DFT results

[r2SCAN+rVV10] freestanding (111)-oriented ZrO2 thin film 2 cation layers thick, cut from the ferroelectric orthorhombic Pca2_1 phase, polar axis c, 1×2 cell, with 1 × (O²⁻ added on the positive face and O²⁻ taken off on the negative face) per 92 Å² cell, faces named by its polarization as cut (remark: not checked against measurements; the film left that phase as it relaxed, and what it became depends on the search; the k-mesh can miss a band edge): ionization potential (IP) on the positive-polarization side = 7.13 eV, IP (P⁻ surface) = 7.09 eV, P+ surface electron affinity = 2.82 eV, electron affinity χ of the negatively poled surface = 2.79 eV, calculated band-gap energy (counting any surface states) = 4.31 eV